Simulation summary

[PBE] FeCo2Ni2 (I4/mmm), (110) surface, 5.3 Å film: vacuum work function = 4.69 eV
[PET-OMat-S+D3(BJ) (machine-learned potential)] Hg2Zn2S3Se (P3m1), In substituting for Zn (site 1 of 4), 1 in 12: energy of substitution = 0.42 eV
[PBEsol] AlGa3Sb4 (P-43m): Hill-averaged shear modulus G_H = 30.60 GPa, aggregate Young's modulus Y (VRH) = 76.94 GPa, mixing enthalpy with respect to F-43m GaSb and F-43m AlSb = 3.161 meV/atom, Poisson's ratio ν_H in the Hill approximation = 0.257, estimated Vickers hardness (empirical correlation) = 4.621 GPa, polycrystalline longitudinal sound velocity = 4.233 km s⁻¹
[HSE06@PBE] GaIn5Te3Se3, 2D form (remark: doubtful): ionization potential = 5.95 eV
[LDA] Cd2Pb2Se3S (I4/mmm, no. 139): ΔE_f = -0.47 eV per atom
[PBE] SnPd2Li (Fm-3m, no. 225), neutral Sn-on-Li antisite defect (Sn_Li), 32-atom host supercell (remark: doubtful): density of electronic states g(E) within roughly 0.4 eV on either side of the Fermi level = 0.399 states/eV per atom
[PET-OMat-S+D3(BJ) (machine-learned potential)] GaTlSeTe (P-6m2, no. 187), Sb replacing Te (Sb_Te), 1/8 substitution: energy of substitution = 1.10 eV
[PBE] SiGe (Cm), neutral Si vacancy (site 4 of 5), 30-atom cell: average outward breathing displacement of the defect's nearest neighbours = -0.551 Å, displacement d_max of the most displaced host atom = 2.194 Å
[HSE06] Al2Ga2As3Sb(11-20) slab (R3m, no. 160), 10.4 Å thick film: calculated lowest direct bandgap = 1.429 eV
[PBE] NiAs-type PdSb, Bi replacing Sb (Bi_Sb), 1/16 substitution: density of electronic states g(E) within roughly 0.4 eV on either side of the Fermi level = 0.470 states/eV per atom
[PBEsol] bcc In, substitutional Bi (Bi_In), 1/32 substitution: energy of substitution = 0.02 eV
[PBE] ferrite (Fe), (001) surface plane, 21.3 Å thick film: vacuum work function = 3.93 eV [experiment: work function 4.68 eV (bcc, single crystal, (001) face)]
[vdW-DF-C09] PtRu2Pd3Si3 (Amm2, no. 38) (remark: doubtful: it includes the strain energy of another functional's geometry): ΔE_f = -0.52 eV per atom
[LDA] SnSi2Ge3(11-20) slab (P3m1, no. 156), hydrogen-terminated film, 6.2 Å thick: ionization potential = 4.79 eV
[AM05] Ge7Si5 (P3m1, no. 156), B replacing Si (B_Si) (site 1 of 5), 1/15 substitution: calculated largest gap near E_F = 0.435 eV, calculated energy separation between the highest filled and lowest empty states = 0.000 eV
[LDA] GaAlO3(11-20) slab (R3c, no. 161), 4.9 Å thick film: electron affinity (EA) = 4.98 eV
[PBE] Be2RbBO3F2 (R32, no. 155), neutral F-site vacancy (V_F), 36-atom cell, μ_i = μ_i(pure element): formation enthalpy = 6.66 eV
[MACE-MPA-0 (machine-learned potential)] AgCs3Cl4 (Pm-3m, no. 221): Debye temperature derived from elastic moduli = 115.7 K
[SevenNet-0 (machine-learned potential)] RuSc (R-3m, no. 166), neutral Ru-site vacancy (V_Ru), biaxially strained by +2% in the (111) plane, supercell of 32 atoms, scandium-rich: formation enthalpy = 0.31 eV
[PBEsol] ordered K0.4Na0.6Cl(100) slab (I4/mmm, no. 139), 4.2 Å thick film: calculated bandgap energy = 4.64 eV
[r2SCAN] Co2AsI(11-20) slab (P-6m2, no. 187), 7.2 Å thick film: density of electronic states g(E) within roughly 0.2 eV on either side of the Fermi level = 1.050 states/eV per atom
[HSE06@PBE] θ-Al2O3 (C2/m), neutral O interstitial, 30-atom cell: calculated largest gap near E_F = 5.824 eV, calculated energy separation between the highest filled and lowest empty states = 5.824 eV [experiment: undoped Al2O3 (θ, C2/m): band gap 7.4 eV]
[r2SCAN] FeMnVTi (P4mm, no. 99): density of electronic states g(E) within roughly 0.4 eV on either side of the Fermi level = 0.343 states/eV per atom
[r2SCAN] sillimanite (Al2SiO5), neutral Al-site vacancy (V_Al) (4-fold site), 32-atom cell, μ_i = μ_i(pure element): formation enthalpy = 13.27 eV